ωB97M-V//r²SCAN+rVV10 gives tricarbonyl(trimethylenemethane)ruthenium adsorbed on amorphous SiO₂ surface bearing 4.1 OH groups per nm² (1.45 nm² supercell) (remark: not checked against measurements; one patch of a glass that a learned potential made; the reference surface relaxed to a lower form; the slab has a lower form) a non-dissociative adsorption energy (negative if bound) of -0.89 eV.